First-principles data

CeAsSb in P4/nmm was studied in LDA (remark: doubtful: it includes the strain energy of another functional's geometry), where its formation energy from the elements equals -0.94 eV per atom.